DFT results

| compound | space group | system | method | surface energy [J m⁻²] |
|---|---|---|---|---|
| tetragonal tungsten silicide | I4/mmm | (110)-oriented surface | DFT (PBE) | 2.28 |